β-phase Ga2O3 (C2/m) at a doping level of 1.6×10²¹ cm⁻³ (Ta substituting for 4.17% of the Ga atoms), periodically repeated neutral dopants, site with 6 O neighbors and point symmetry m, r2SCAN lattice constants of the pristine host, no SOC
functional: HSE06 on r2SCAN geometries
remark: this method missed its lab check
optical (conductivity) effective mass of electrons in the a direction (undoped host, RBA, same carrier density): 0.482 m₀
m*_opt along b (rigid-band model of the undoped host at the same electron density): 0.460 m₀
m*_opt ⊥ ab (rigid-band model of the undoped host at the same electron density): 0.457 m₀

MgZnO2 (Pmc21) with H on 6.25% of the O sites (2.6×10²¹ cm⁻³), ordered alloy, periodic array of neutral dopants, site beside 2 Mg and 2 Zn, at the undoped r2SCAN lattice, site symmetry m, no spin-orbit coupling
functional: TASK on r2SCAN geometries
remark: the same calculation in HSE06 missed its lab check; another form is close in energy, and other methods may prefer it
optical (conductivity) effective mass of electrons in the a direction (undoped host, RBA, same carrier density): 0.585 m₀
m*_opt along b (rigid-band model of the undoped host at the same electron density): 0.621 m₀
c-axis optical effective mass of the undoped host at the same electron density in the rigid-band approximation: 0.593 m₀

MgZnO2 (Pmc21) with Al on 12.5% of the Mg sites (2.6×10²¹ cm⁻³), ordered alloy, periodic array of neutral dopants, at the undoped r2SCAN lattice, no spin-orbit coupling
functional: TASK on r2SCAN geometries
remark: the same calculation in HSE06 missed its lab check
optical (conductivity) effective mass of electrons in the a direction (undoped host, RBA, same carrier density): 0.585 m₀
m*_opt along b (rigid-band model of the undoped host at the same electron density): 0.621 m₀
c-axis optical effective mass of the undoped host at the same electron density in the rigid-band approximation: 0.593 m₀

MgZnO2:In (space group Pmc2₁) with In substituting 12.5% of Zn, [In_Zn] = 2.6×10²¹ cm⁻³, ordered-alloy model without spin-orbit coupling, periodic arrangement of neutral dopant atoms, undoped bulk r2SCAN cell dimensions
functional: TASK on r2SCAN geometries
remark: the same calculation in HSE06 missed its lab check
optical (conductivity) effective mass of electrons in the a direction (undoped host, RBA, same carrier density): 0.585 m₀
m*_opt along b (rigid-band model of the undoped host at the same electron density): 0.621 m₀
c-axis optical effective mass of the undoped host at the same electron density in the rigid-band approximation: 0.593 m₀